First-principles data

CuPt-ordered Ga2PAs by LDA → V/N 21.2 A^3/atom
AlZnScO4 [R3m, #160], -3% biaxial strain in the (0001) plane by vdW-DF-cx (remark: doubtful) → reciprocal of the direction-averaged inverse hole effective mass 1.957 m_e
AlIn2PAs2 [Imm2, #44] by HSE06@PBE → calculated band gap 1.26 eV
CaIrO3 [Cmcm], +1% biaxial strain in the (001) plane by RPBE → DOS within ~0.2 eV of E_F 0.606 states/eV per atom, spin polarization near the Fermi level -8.16 %, maximum site-projected spin moment 0.285 μ_B
YSc2BN4 [I-4m2] by PBEsol (remark: doubtful) → DOS within ~0.2 eV of E_F 0.057 states/eV per atom
AlGaP2 [R3m, #160], +1.2% shear strain between [0001] and [1-100] by GLLB-SC → reciprocal of the direction-averaged inverse hole effective mass 0.344 m_e
Mo2ZrO8 [P-3m1, #164], +0.75% biaxial strain in the (0001) plane by PBE+D3(BJ) → E(ε) − E(0) 0.753 meV atom⁻¹, mean in-plane stress σ_∥ (positive = tensile) 0.737 GPa
GeSi4C5 [Cm] by PET-OMat-S (machine-learned potential) → G_VRH 119.4 GPa, E_VRH 291.7 GPa, isotropic Poisson ratio (VRH) 0.222, calculated Vickers hardness (empirical relation) 18.02 GPa, longitudinal sound velocity v_l (polycrystalline) 9.539 km s⁻¹, transverse acoustic velocity v_T in polycrystalline form 5.704 km s⁻¹
KScH2F2 [R3m, #160] by rev-vdW-DF2 (remark: doubtful) → reciprocal of the direction-averaged inverse hole effective mass 3.572 m_e
NbBiCa2O6 [I4/m, #87] by HSE06@PBE → calculated min. direct gap 3.319 eV
H4FePtO4 [P2/m, #10] by HSE06 → net magnetic moment μ 0.20 μB per atom
Al2Pd2Sm [I4/mmm, #139] by PBE → calculated band gap 0.00 eV
Cd4SSeTe2 [P3m1, #156], +1% uniaxial strain along [0001] by MACE-MPA-0 (machine-learned potential) → E(ε) − E(0) 0.507 meV atom⁻¹, uniaxial tensile stress (negative in compression) 0.502 GPa
K5Cd2As3 [I4/mmm] by PBEsol → V/N 29.5 A^3/atom
As2S3, 2D sheet by vdW-DF2 → calculated min. direct gap 2.028 eV
PdCo [R-3m, #166] by PBE → V/N 13.4 A^3/atom